First-principles data

With a mean-field microkinetic model on optB88-vdW//rev-vdW-DF2 (worse than guessing on published processes), we obtain for thermal ALD of NiSi on Ni/Si-terminated NiSi(111) from Ni(acac)2, then SiH4 (doses: 10 Pa for 2 s then 100 Pa for 10 s, with 5 s purges, acac: acetylacetonate) (remark: this model missed its lab check; growth from the precursor alone may be false; the model has no sink for the precursor's carbon, so any that stays limits growth; saturation is unsure, as dense layers rebuild the surface; no growth of NiSi, with solid SiC favoured; that may be false, as this functional puts deposition too far uphill) a net Ni growth per cycle (400 °C) of 0.00 atoms/nm² and a net Si growth per cycle (400 °C) of 0.00 atoms/nm². With a mean-field microkinetic model on r²SCAN+rVV10//rev-vdW-DF2 (worse than guessing on published processes), we obtain for thermal ALD of Ni2Si on Ni-terminated δ-Ni2Si(100) (axes b < a < c) from NiCp(NO), then Si2H6 (doses: 10 Pa for 2 s then 100 Pa for 10 s, with 5 s purges) (remark: this model missed its lab check; the precursor already loosens a ligand as it lands; the model has no sink for the precursor's carbon, so any that stays limits growth; saturation is unsure, as dense layers rebuild the surface; no growth of Ni2Si, with solid SiC favoured; that may be false, as this functional puts deposition too far uphill; not yet steady; a gap in growth may be false, as a full layer can jam in the model) a net Ni growth per cycle (400 °C) of 0.00 atoms/nm² and a net Si growth per cycle (400 °C) of 0.0061 atoms/nm². With a mean-field microkinetic model on r²SCAN+rVV10//rev-vdW-DF2 (worse than guessing on published processes), we obtain for thermal ALD of NiSi2 on Si-terminated NiSi2(111) from Ni(dmap)2, then SiH4, then H2 (doses: 10 Pa for 2 s then 100 Pa for 10 s then 100 Pa for 10 s, with 5 s purges, dmap: 1-dimethylamino-2-propoxide) (remark: this model missed its lab check; growth from the precursor alone may be false; the model has no sink for the precursor's carbon, so any that stays limits growth; saturation is unsure, as dense layers rebuild the surface; no growth of NiSi2, with solid SiO2 favoured; that may be false, as this functional puts deposition too far uphill) a net Ni growth per cycle (100 °C) of 0.00 atoms/nm², a net Si growth per cycle (100 °C) of 0.00 atoms/nm², a net Ni growth per cycle (400 °C) of 0.041 atoms/nm² and a net Si growth per cycle (400 °C) of 0.083 atoms/nm².